Simulation summary

RhCl adsorbed on Rh(111) precovered with 15.9 Si per nm², 1.01 nm² cell by rev-vdW-DF2 -> d_min(Rh–Si), adsorbate Rh to surface Si 2.26 Å, shortest bond from adsorbate Rh to surface Rh 3.07 Å, intra-adsorbate Rh–Cl bond length 2.25 Å
Rh(cyclo[CCHCHCHCH]) adsorbed on Si-terminated MnP-type RhSi(011) (axes b < a < c) by rev-vdW-DF2 -> d_min(Rh–Si), adsorbate Rh to surface Si 2.32 Å, shortest bond from adsorbate Rh to surface Rh 2.80 Å, d_min(C–Si), adsorbate C to surface Si 1.93 Å, length of the longest Rh-C bond within the adsorbed species 2.36 Å, longest carbon-carbon bond length in the adsorbate 1.46 Å